Calculated properties

| compound | space group | case | method | remark | result | experiment |
|---|---|---|---|---|---|---|
| CaGa2Sb2O7 | R32 | - | MACE-MPA-0 (machine-learned potential) | - | volume 16.6 Å³/atom | - |
| CuAuZnPbSe4 | I-4 | - | r2SCAN+SOC | doubtful: it includes the strain energy of another functional's geometry | formation energy -0.30 eV/atom | - |
| Nb2IrPt5 | I4/mmm | -3% uniaxial strain along [100], other dimensions held | PBEsol | - | lowest optical phonon at the zone centre (negative if imaginary) 72.93 cm⁻¹ | - |
| alpha-AlNaO<sub>2</sub> | - | - | RPA@r2SCAN | - | formation energy -2.88 eV/atom | AlNaO2 (Pna21): formation enthalpy = -1136 kJ/mol (298 K) |
| In2Ga3PAs4 | R3m | - | HSE06 | - | calculated smallest direct gap 0.766 eV; hole mass (harmonic mean over directions) 0.141 m_e | - |
| W<sub>3</sub>Ti | P4/mmm, no. 123 | - | AM05 | - | density of states within about 0.2 eV of the Fermi level 0.697 states/eV per atom; mean Fermi velocity 5.974 10⁵ m/s | - |
| Al<sub>2</sub>IrY | Cmcm, no. 63 | - | r2SCAN | - | formation energy -0.94 eV/atom | - |
| WAs<sub>2</sub> | C2/m, no. 12 | +0.5% (001) biaxial strain | r2SCAN | - | longest distance from As to its first shell of neighbours 2.975 Å; strain normal to the (001) plane -0.314 % | - |
| InScO<sub>3</sub> | Pna2<sub>1</sub>, no. 33 | - | r2SCAN | - | static dielectric constant 17.8 | - |
| AlZn<sub>3</sub>Sr | I4mm, no. 107 | - | optB88-vdW | - | formation energy -0.30 eV/atom | - |
| Zn4Sn2TeSe5 | C2/m | - | MACE-MPA-0 (machine-learned potential) | - | formation energy -0.38 eV/atom | - |
| AlAuSr<sub>2</sub> | R3m, no. 160 | - | PBEsol | - | lowest optical phonon at the zone centre (negative if imaginary) 74.61 cm⁻¹; resistivity from phonons at 300 K (in the basal plane) 35.34 μΩ cm; resistivity from phonons at 300 K (along c) 48.07 μΩ cm; electron-phonon coupling constant λ 0.392; electrons' mean free path at 300 K 5.924 nm | - |
| Cd4Hg2S3TeSe2 | Cm | -1.2% biaxial strain in the (001) plane | PBEsol | - | calculated band gap 0.00 eV | - |
| Zn<sub>2</sub>Li<sub>2</sub>Ca | I4/mmm, no. 139 | - | PET-OMat-S (machine-learned potential) | - | formation energy -0.10 eV/atom | - |
| BaSeSO6 | R3 | - | optB86b-vdW | - | mean electron effective mass 1.65 m_e | - |
| InNi<sub>9</sub>Sb<sub>2</sub> | P-3m1, no. 164 | - | HSE06 | - | volume 12.5 Å³/atom | - |
| AlCoCuTi | F-43m, no. 216 | with the lattice vectors of TiIrCoAl | SCAN | - | net magnetic moment 0.35 μB/atom | - |
| Ti<sub>4</sub>SiSn | C2/m, no. 12 | - | r2SCAN-L | doubtful: it includes the strain energy of another functional's geometry | formation energy -0.35 eV/atom | - |
| CdZn3Hg2S5Se | Cm | +1.2% biaxial strain in the (001) plane | PBEsol | - | energy relative to the unstrained cell 2.231 meV/atom; mean in-plane stress, positive in tension 1.322 GPa | - |
| Zn<sub>2</sub>Mg<sub>3</sub>Se<sub>5</sub> | R-3m, no. 166 | - | HSE06 | - | volume 19.8 Å³/atom | - |
| hR24-WB<sub>3</sub> | - | - | r2SCAN | - | lattice constant a 5.196 Å; lattice constant c 9.379 Å; density 9.824 g/cm³; mean distance to the nearest neighbour 1.870 Å | - |
| Pd<sub>2</sub>ReTi<sub>3</sub> | P4/mmm, no. 123 | with the lattice vectors of Ti<sub>3</sub>ReNi<sub>2</sub> | HSE06 | without LO-TO splitting | highest zone-center phonon frequency 343 cm-1 | - |
| MnCu | P4/mmm | on the lattice of MnPd | LDA | - | density of states within about 0.4 eV of the Fermi level 0.772 states/eV per atom; largest spin moment on one atom 3.532 μB | - |
| CdSiN<sub>2</sub> | I-42d, no. 122 | - | r2SCAN | - | volume 11.8 Å³/atom | - |